First-principles data

| formula | space group | system | observed | method | remark | result |
|---|---|---|---|---|---|---|
| MnGa₂In₆ | P-62m | - | - | hybrid DFT (HSE06) | - | formation energy 0.06 eV per atom |
| HfPt₃S₈ | P-3m1 | (0001) in-plane biaxial strain of +3%, no out-of-plane cell relaxation | - | HISS+SOC | - | calculated smallest valence-to-conduction band gap at the same k-point 2.058 eV |
| ordered Hg₀.₅Zn₀.₅S₀.₂₅Se₀.₇₅ | R3m | - | - | DFT (PBEsol) | - | elastic stiffness coefficient c44 17.45 GPa; Poisson's ratio νH in the Hill approximation 0.350; longitudinal sound velocity vl (polycrystalline) 3.517 km/s; transverse sound velocity vt of the polycrystalline aggregate 1.690 km/s; elastic Debye temperature θD 194.5 K |
| Y2ZrP3 | I4/mmm | +1% biaxial strain in the (001) plane | - | DFT (PBEsol) | without LO-TO splitting | ω_max(Γ) 341 1/cm |
| LiGeN | P63mc | - | - | hybrid DFT (HSE06) | - | calculated E_gap 2.23 eV |
| SiC | P-6m2 | uniaxial ε_[11-20] = +1%, ε⊥ = 0 | - | r²SCAN+rVV10 | - | mean NN distance 1.783 Å; d_min(C–first shell) 1.783 Å; maximum first-shell bond length around carbon 1.788 Å |
| SrMgAu₂Si₂ | P-3m1 | keeping the SrMgCu₂Si₂ lattice | - | r²SCAN+rVV10 | - | density of states within about 0.2 eV of the Fermi energy 0.333 states/eV per atom |
| Ta₂ZnAl | Amm2 | (001) in-plane biaxial strain of +3%, no out-of-plane cell relaxation | - | PET-MAD-S 1.6 (machine-learned potential) | - | minimum optical phonon frequency ω_min at the Γ point (imaginary modes negative) 72.57 1/cm |
| CsAuCaTe₂ | Cmme | - | - | DFT (LDA) | - | calculated E_gap 1.28 eV |
| CdAlSbSe | R3m | - | - | SevenNet-l3i5 (machine-learned potential) | - | B0 43 GPa |
| VMnZn | I4mm | - | - | hybrid DFT (HSE06) | without LO-TO splitting | ω_max(Γ) 349 1/cm |
| Bi₄Sb₂Se₃ | P-3m1 | - | - | PBEsol+D3(BJ) | - | hole effective mass (harmonic mean over directions) 0.064 m0 |
| Mg3Zn3S2Se4 | Cm | - | - | PBEsol+U | - | calculated E_gap 2.01 eV |
| LiSr2AgAs2 | P-6m2 | - | - | DFT (PBEsol) | - | calculated E_gap 0.26 eV |
| ordered GaMo₀.₅W₀.₅O₄F | P-4m2 | - | - | DSH | - | calculated E_gap 6.69 eV |
| CuInSe2 | P-4m2 | - | - | DFT (r2SCAN) | - | total-energy difference E − E_I-42d 2.94 meV atom⁻¹ |
| Hg₄Zn₃Se₂Te₅ | R3m | +2.4% (11-20) biaxial strain | - | PET-OMAD-S (machine-learned potential) | - | strain energy 8.153 meV atom⁻¹; average in-plane stress (σxx + σyy)/2 (tensile > 0) 1.773 GPa |
| Al₄Ge | I4/m | - | - | TPSS | - | density of states within about 0.2 eV of the Fermi energy 0.398 states/eV per atom |
| Ba4CuZn | P4/mmm | - | - | DFT (PBEsol) | - | elastic stiffness coefficient c33 26.68 GPa; elastic stiffness coefficient c44 8.48 GPa; polarization-averaged intraband plasma energy 3.409 eV; ħω_p,ab 3.700 eV; unscreened plasma frequency along c 2.734 eV; ρ × λ (directional average) 16.74 10⁻¹⁶ Ω m² |
| HfScAu₈Zn₂ | P-1 | pressurized to 3 GPa | - | MACE-MPA-0 (machine-learned potential) | without LO-TO splitting | ω_max(Γ) 228 1/cm |
| Sc2IrAg | Fm-3m | - | - | SCAN+rVV10 | - | density of states within about 0.2 eV of the Fermi energy 0.517 states/eV per atom; Fermi velocity averaged over the Fermi surface 5.299 10⁵ m/s |
| BaCdOS | P6₃mc | - | - | DFT (PBEsol) | - | minimum optical phonon frequency ω_min at the Γ point (imaginary modes negative) 46.90 1/cm; average high-frequency dielectric constant 5.173; average κL at 300 K 3.682 W m⁻¹ K⁻¹; lattice contribution to the thermal conductivity normal to the c axis at 300 K 3.994 W m⁻¹ K⁻¹; c-axis κ_lat at 300 K 3.059 W m⁻¹ K⁻¹; κl,avg (300 K, no isotope scattering) 3.718 W m⁻¹ K⁻¹ |
| MoW₂H₃ | Cmcm | - | - | DFT (PBEsol) | - | formation energy 0.00 eV per atom |
| NiAs-type AlAs | P63/mmc | - | AlAs (F-43m): formation enthalpy -116.3 kJ/mol, or -0.6027 eV/atom (298.15 K) | RPA@r²SCAN | - | formation energy -0.35 eV per atom |
| TaRuRhGa | F-43m | - | - | HISS | without LO-TO splitting | ω_max(Γ) 196 1/cm |
| NaCl-type GaTe | - | -3% uniaxial strain parallel to [111] | - | optB88-vdW | - | minimum optical phonon frequency ω_min at the Γ point (imaginary modes negative) 71.73 1/cm |
| B₄NP₂As | Pm | - | - | DFT (r2SCAN) | - | hole effective mass (harmonic mean over directions) 0.306 m0 |
| YAlO3 | Imma | -3% uniaxial strain along [100] | - | DFT (PBEsol) | - | strain energy 10.17 meV atom⁻¹; uniaxial tensile stress (negative in compression) -10.97 GPa |
| HfSi₃C₄ | R3m | - | - | DFT (r2SCAN) | - | minimum optical phonon frequency ω_min at the Γ point (imaginary modes negative) 60.21 1/cm |
| Te₂Se | R3m | (0001) in-plane biaxial strain of -3%, no out-of-plane cell relaxation | - | HSE06+D3(BJ) | - | calculated smallest valence-to-conduction band gap at the same k-point 1.046 eV |
| Cs2PbClI2Br3 | Fmm2 | - | - | DFT (PBEsol) | doubtful: the cell and its end members may not have kept one structure | ΔH_mix relative to Cs₂PbClBr₅ (I4mm) and Cs₂PbClI₅ (I4mm) 1.928 meV atom⁻¹ |
| ordered Cs₀.₅Rb₀.₅AgS | P4mm | - | - | DFT (PBEsol) | - | hole effective mass (harmonic mean over directions) 0.794 m0; G_Hill 12.97 GPa; polycrystalline Young's modulus (Hill) 33.18 GPa; elastic stiffness coefficient c11 54.05 GPa; elastic stiffness coefficient c12 11.59 GPa |